{"compound": "tungstic oxide", "space_group": "No. 60", "system": "P = 12 GPa", "method": "HSE06 hybrid DFT", "calculated minimum direct band gap [eV]": 2.985, "experiment": "WO3 (P21/c) at ambient pressure: smallest direct gap 3.5 eV (direct optical gap, photoelectrochemical)"}
{"compound": "Cs2GeCl5Br", "space_group": "I4mm", "method": "HSE06 hybrid DFT", "calculated minimum direct band gap [eV]": 3.237}